Within transition-state theory on HSE06-D3(BJ)//r2SCAN+rVV10, the reaction O-[C4H12NSi]* + Hf(NO3)4 → O-Hf(NO3)3* + [C4H12NSi]NO3 at a full inhibitor layer of bis(dimethylamino)dimethylsilane (bound by SiMe2(NMe2)2 + H* → SiC4H12N* + C2H7N; 1.7 per nm²) on amorphous HfO2 with 6.7 OH per nm² (1.19 nm² cell, gas at 10 Pa) (remark: not checked against measurements; an unconfirmed saddle; one patch of a glass that a learned potential made; with estimated vibrations) is found to have a log10 of the first-order rate constant for reaction of the adsorbed species, in s⁻¹, at 250 °C of -11.1.
The reaction O-H* + HfCl4 → O-HfCl3* + HCl at a full inhibitor layer of phenylphosphonic acid (bound by PhPO3H2 + OH* → PC6H6O3* + H2O; 3.4 per nm²), less one molecule per cell, on a-SiO₂ (4.1 OH/nm²) (1.45 nm² supercell, gas pressure 10 Pa) was studied in transition-state theory on optB88-vdW//r2SCAN+rVV10 (remark: not checked against measurements; one patch of a glass that a learned potential made; the slab has a lower form; with estimated vibrations), where its log10 of the first-order rate constant for reaction of the adsorbed species, in s⁻¹, at 250 °C equals -2.5.